compound	space group	method	formation energy per N atom by the RPA [eV]
BaSiN2	Cmce	derived from the RPA on formation and cohesion (on PBEsol's orbitals)	-2.52
CsVN2	Cmce	derived from the RPA on formation and cohesion (on PBEsol's orbitals)	-1.39
Cu3N	Pm-3m	derived from the RPA on formation and cohesion (on PBEsol's orbitals)	1.11
Li2Ca5B2N6	P2/m, #10	derived from the RPA on formation and cohesion (on PBEsol's orbitals)	-2.49
lithium vanadium nitride LiVN2	P4/nmm, #129	derived from the RPA on formation and cohesion (on PBEsol's orbitals)	-1.55
molybdenum nitride MoN	P63/mmc, #194	derived from the RPA on formation and cohesion (on PBEsol's orbitals)	-0.76
Be2BPN4	I-4, #82	derived from the RPA on formation and cohesion (on PBEsol's orbitals)	-2.21
NaCaBN2	Cmcm, #63	derived from the RPA on formation and cohesion (on PBEsol's orbitals)	-2.49